NbNiRu$_2$ (#123) by DFT-PBEsol -> lowest optical phonon frequency at Γ (imaginary shown as negative) 163.0 cm^-1